Simulation summary

formula, symmetry, method, result
GaAlIn2Se4, I-42m, r2SCAN+SOC, DOS within ~0.2 eV of EF 0.078 states/eV per atom
HgPd5, Cmmm, r2SCAN+SOC, DOS within ~0.2 eV of EF 1.134 states/eV per atom
AlHf4P, I422, DFT (PBEsol), DOS within ~0.2 eV of EF 0.404 states/eV per atom; arithmetic mean of the Voigt and Reuss shear moduli 91.06 GPa; Hill Young's modulus EH 224.3 GPa; second-order elastic constant C11 232.8 GPa; second-order elastic constant C12 90.33 GPa; second-order elastic constant C13 86.06 GPa
GaPtLi, P6_3/mmc, r2SCAN+SOC, DOS within ~0.2 eV of EF 0.311 states/eV per atom